Sc4MnAg3 in P4/mmm, no. 123 / r2SCAN meta-GGA (remark: metallic, and in good metals electrons carry most of the heat) / bulk over shear modulus 2.46 / longitudinal sound speed 4.58 km/s / transverse sound speed 2.35 km/s / mean sound speed 2.64 km/s / Debye temperature 290 K / minimum lattice thermal conductivity 0.71 W/(m K)
C7H9Cl4Hg2NO in P-1, no. 2 / r2SCAN+rVV10 / electrons per atom (filled shells, C 2p) 2.8 / band centre from the valence band top (filled shells, C 2p) -4.54 eV / electrons per atom (filled shells, O 2p) 4.8 / band centre from the valence band top (filled shells, O 2p) -3.35 eV / electrons per atom (filled shells, Cl 3p) 5.6 / band centre from the valence band top (filled shells, Cl 3p) -1.49 eV
Ba3PtIn3 in C2/m, no. 12 / r2SCAN meta-GGA / states at the Fermi level per eV per atom of its element (Ba 5d) 0.64 / states at the Fermi level per eV per atom of its element (Pt 5d) 0.28 / states at the Fermi level per eV per atom of its element (In 5s) 0.043 / states at the Fermi level per eV per atom of its element (In 5p) 0.83
Pd5PtSn4 in Immm, no. 71 / r2SCAN meta-GGA / mean Bader basin volume (Pd) 18.6 Å³ / mean Bader basin volume (Pt) 21.3 Å³ / mean Bader basin volume (Sn) 17.5 Å³
Mg3Pd4In4 in Immm, no. 71 / r2SCAN meta-GGA / unscreened plasma energy of free electrons 5.63 eV / least unscreened plasma energy over polarisations 4.79 eV / lowest plasmon 11.00 eV / plasmonic quality −ε1/ε2 at 633 nm 0.97 / sunlight absorbed by an opaque piece 25 % / daylight through a 10 nm film 26 %
Li2HfTiPt2Ga2 in P-4m2, no. 115 / r2SCAN shifted to the HSE06 gap / refractive index at long wavelengths 3.99 / electronic permittivity 15.9 / refractive index at 589 nm 5.50 / birefringence at long wavelengths 0.014 / birefringence at 589 nm 0.242 / onset of direct absorption at 1 per μm 2.12 eV
AmSI in R-3m, no. 166 / r2SCAN+rVV10 / magnetic moment 2.00 μB/atom
Fe5NiIr4 in P4/mmm, no. 123 / r2SCAN meta-GGA / electrons per atom (filled shells, Fe 3d) 6.5 / band centre from the Fermi level (filled shells, Fe 3d) -3.85 eV / electrons per atom (filled shells, Ni 3d) 8.9 / band centre from the Fermi level (filled shells, Ni 3d) -2.02 eV / electrons per atom (filled shells, Ir 5d) 8.1 / band centre from the Fermi level (filled shells, Ir 5d) -3.43 eV
C18H12O6Si in P-1, no. 2 / r2SCAN+rVV10 / distance to the next valence band 0.01 eV
SrMgGa3 in I-4m2, no. 119 / r2SCAN meta-GGA / volume 22.0 Å³/atom
C12H16O3 in P-1 / r2SCAN+rVV10 / volume 8.4 Å³/atom
V3Fe in Pm-3n, no. 223 / r2SCAN meta-GGA / mean Bader basin volume (V) 11.3 Å³ / mean Bader basin volume (Fe) 16.1 Å³